Formula & Symmetry & System & Method & Remark & Result & lab value \\
\hline
ZnAgAu2 & P4/mmm & - & GGA-PBEsol & - & DOS within ~0.2 eV of E_F 0.282 states/eV per atom; Fermi-surface average of v_F 9.910 10⁵ m/s & - \\
Cu2Co2Ti3 & I4/mmm & at 3 GPa & GGA-PBEsol & doubtful & DOS within ~0.2 eV of E_F 0.794 states/eV per atom & - \\
Cu4AuRh & Pmmm & +3% biaxial strain in the (001) plane, other dimensions held & GGA-PBEsol & - & DOS within ~0.2 eV of E_F 0.785 states/eV per atom; E_strain 24.80 meV per atom; ⟨σ_∥⟩ (tension positive) 9.536 GPa & - \\
Fe3Si & Fm-3m & -3% uniaxial strain along [111] & r²SCAN & - & DOS within ~0.2 eV of E_F 0.703 states/eV per atom; Fermi-surface average of v_F 4.035 10⁵ m/s; spin polarization near the Fermi level -38.37 %; maximum spin magnetic moment on a single atom 2.646 Bohr magnetons & unstrained Fe3Si (DO3, Fm-3m): ordered moment = 2.2 μB (for Fe, Fe [B] site, 8 Fe neighbours) \\